| Compound | Case | Method | Remark | Reaction energy ΔE$_r$ per molecule inserted into the monolayer (from 2.07 to 2.58 molecules/nm², negative if downhill) [eV] | Reaction energy ΔE$_r$ per molecule inserted into the monolayer (from 2.58 to 3.45 molecules/nm², negative if downhill) [eV] |
|---|---|---|---|---|---|
| bare anatase TiO2(101) | ordered monolayer of the carboxylic acid C7HF5O2 (R-COOH → RCOO* + H*, R = pentafluorophenyl, H* on a surface anion) | r2SCAN+rVV10 on rev-vdW-DF2 geometries | not checked against measurements; a small difference, which magnifies errors | -2.4 | -1.9 |